bare Ru(0001), surface Ru atom (bonded to 9 Ru, and to C of the adsorbate; level with the adsorbate-free surface's top heavy atom) beside intact adsorbed ZrCp(NMe2)3, coverage 0.99 per nm² / PBEsol ΔSCF on r²SCAN+rVV10 geometries (remark: its lab check passed, but had no case like this; partly dissociated, with a bond stretched by over 18%) / Ru 3d5/2 binding energy (referenced to the Fermi level, calibrated to one measured line) 279.61 eV / Ru 3d5/2 binding energy shift relative to the substrate peak -0.38 eV
GaN(101̄0) with 1 ML of OH on Ga and 1 ML of H on N (1 ML = one per top-layer atom of that element), N atom (in C8H25HfN4; bonded to 2 C and Hf; one of 3 alike) of reacted Hf(NMe2)4 (split into C6H18HfN3 (on O) and C2H7N (with H from the slab, with no bond to the surface)), coverage 1.01 per nm² / PBEsol ΔSCF on r²SCAN+rVV10 geometries (remark: its lab check passed, but had no case like this; other products may be lower) / N 1s core-level binding energy (CLBE, from the surface's pre-adsorption vacuum level, aligned to one measured peak) 401.71 eV / N 1s binding energy shift relative to the substrate peak -0.62 eV